DFT results

A complex of a missing O atom and C substituting for O (v$_{\mathrm{O}}$–C$_{\mathrm{O}}$) in m-HfO$_{2}$ (in its lowest form at each charge) was studied in DFT-r2SCAN (remark: its two charges lie on unlike sites or axes; not checked against measurements), where its (−/2−) charge transition level above the VBM equals 4.08 eV, its pressure dependence of the (-1/-2) level above E$_{V}$, d(E$_{T}$ − E$_{V}$)/dP equals 9 meV/GPa and its pressure dependence of the (-1/-2) level depth below E$_{C}$, d(E$_{C}$ − E$_{T}$)/dP equals -3 meV/GPa.

Within DD-RSH-CAM, Zn on Ti's site in tetragonal PbTiO3 in P4mm (remark: may be too deep; a charge may not be stable) is found to have a (0/−) charge transition level above the VBM of 0.44 eV, a (0/−) charge transition level below the CBM of 3.44 eV, a (−/2−) charge transition level above the VBM of 0.56 eV and a (−/2−) charge transition level below the CBM of 3.32 eV.

Interstitial Fe in wurtzite GaN in P63mc was studied in r²SCAN with HSE06 band edges (remark: a lower state may be missing; less sure for a partly filled d or f shell; the host's gap may be too narrow), where its (2+/+) charge transition level above the VBM equals 1.74 eV, its (2+/+) charge transition level below the CBM equals 1.48 eV, its (+/0) charge transition level above the VBM equals 2.97 eV and its (+/0) charge transition level below the CBM equals 0.24 eV.

Within DD-r²SCAN, Ir substituting for Si (Ir$_{\mathrm{Si}}$) in 4H-SiC (on the hexagonal site of Si, net spin 2 μB at charge -1 and 3 μB at charge -2) is found to have a (−/2−) charge transition level above the VBM of 2.93 eV and a (−/2−) charge transition level below the CBM of 0.57 eV.

Within DFT-HSE06, P on Si's site in ZrSiO4 in I41/amd (in its lowest form at each charge) (remark: not checked against measurements) is found to have a (+/−) charge transition level above the VBM of 5.66 eV, a pressure dependence of the (+1/-1) level above E$_{V}$, d(E$_{T}$ − E$_{V}$)/dP of 22 meV/GPa and a pressure dependence of the (+1/-1) level depth below E$_{C}$, d(E$_{C}$ − E$_{T}$)/dP of 6 meV/GPa.

A substitutional S dopant (S$_{\mathrm{Si}}$) in Si was studied in G₀W₀@r²SCAN + r²SCAN relaxation energies (remark: not converged with the cell's size; not checked against measurements), where its (2+/+) charge transition level above the VBM equals 0.52 eV and its (+/0) charge transition level above the VBM equals 0.98 eV. In experiments on Si (Fd-3m), the defect level below the conduction band is 0.59 eV (for S, double donor, +/2+ transition, substitutional) and the defect level below the conduction band is 0.3 eV (for S, donor (+/0), substitutional).

A complex of F substituting for O and F substituting for O (F$_{\mathrm{O}}$–F$_{\mathrm{O}}$) in alpha-Al$_{2}$O$_{3}$ in No. 167 (in its lowest form at each charge) was studied in DD-r²SCAN (remark: the pair may not be bound; its two charges lie on unlike sites or axes; not checked against measurements), where its (2+/0) charge transition level above the VBM equals 7.97 eV, its pressure dependence of the (+2/0) level above E$_{V}$, d(E$_{T}$ − E$_{V}$)/dP equals 19 meV/GPa and its pressure dependence of the (+2/0) level depth below E$_{C}$, d(E$_{C}$ − E$_{T}$)/dP equals 31 meV/GPa.

C_S adjacent to V_S in the same S plane, free-standing 2H-MoS$_{2}$ single layer was studied in rev-vdW-DF2 (remark: such values missed their lab check), where its (+/0) charge transition level above the VBM equals -0.25 eV, its (+/0) charge transition level below the CBM equals 1.98 eV, its vacuum-aligned ε(+1/0) equals -6.41 eV, its (0/−) charge transition level above the VBM equals 1.13 eV, its (0/−) charge transition level below the CBM equals 0.60 eV and its vacuum-aligned ε(0/-1) equals -5.03 eV.

Within r²SCAN+rVV10, S_Zr point defect in suspended monolayer 1T-ZrS$_{2}$ (remark: the carrier is lower when delocalised; one charge is never the lowest in HSE06 (negative U); an unsure charge correction; such values missed their lab check) is found to have a (2+/+) charge transition level above the VBM of 0.30 eV, a (2+/+) charge transition level below the CBM of 1.23 eV and a vacuum-aligned ε(+2/+1) of -6.50 eV.

A missing In atom (v$_{\mathrm{In}}$) in bixbyite In$_{2}$O$_{3}$ (in its lowest form at each charge) was studied in DFT-r2SCAN (remark: its two charges lie on unlike sites or axes; not checked against measurements), where its (0/3−) charge transition level above the VBM equals 1.30 eV, its pressure dependence of the (0/-3) level above E$_{V}$, d(E$_{T}$ − E$_{V}$)/dP equals 13 meV/GPa and its pressure dependence of the (0/-3) level depth below E$_{C}$, d(E$_{C}$ − E$_{T}$)/dP equals 20 meV/GPa.

Interstitial O in alpha-quartz SiO2 in P3221 (net spin 1 μB at charge +1 and 0 μB at charge 0, in a metastable form at charge +1) was studied in HISS (remark: this method missed its lab check), where its (+/0) charge transition level above the VBM equals 1.68 eV and its (+/0) charge transition level below the CBM equals 7.29 eV.

Within r²SCAN+rVV10 + spin-orbit coupling, titanium adatom on a single layer of InSe in vacuum, with no substrate (remark: such values missed their lab check) is found to have a (2+/+) charge transition level above the VBM of 0.14 eV, a (2+/+) charge transition level below the CBM of 1.90 eV, a vacuum-aligned ε(+2/+1) of -6.10 eV, a (+/0) charge transition level above the VBM of 0.93 eV, a (+/0) charge transition level below the CBM of 1.12 eV and a vacuum-aligned ε(+1/0) of -5.31 eV.